DFT results

PBEsol gives Hf2PbBaO6 (P4/mmm) (remark: without LO-TO splitting) a top optical phonon of 756 cm⁻¹.
Tersoff (force field) predicts that Si3C (R3m) (-1% [0001] uniaxial strain) (remark: without LO-TO splitting) has a top optical phonon of 887 cm⁻¹.